Computed values

crystal, space group, functional, result
KLiCu₂Cl₄ (potassium lithium copper chloride), #23, r²SCAN+rVV10, elastic constant (C44) 6.3 GPa; elastic constant (C55) 8.2 GPa; elastic constant (C66) 13.0 GPa
C₆H₆ClNO₂, #11, r²SCAN+rVV10, "electrons per atom (filled shells, C 2p) 2.5; band centre from the valence band top (filled shells, C 2p) -5.21 eV; electrons per atom (filled shells, H 1s) 0.6; band centre from the valence band top (filled shells, H 1s) -6.33 eV; electrons per atom (filled shells, O 2p) 4.6; band centre from the valence band top (filled shells, O 2p) -3.89 eV"
intermetallic HfCo₂Zn, #225, r²SCAN, states at the Fermi level 0.43 per eV per atom
Rh₄Sn₃P (rhodium tin phosphide), #6, r²SCAN, elastic constant (C11) 246 GPa; elastic constant (C12) 131 GPa; elastic constant (C13) 113 GPa; elastic constant (C22) 136 GPa; elastic constant (C23) 117 GPa; elastic constant (C33) 177 GPa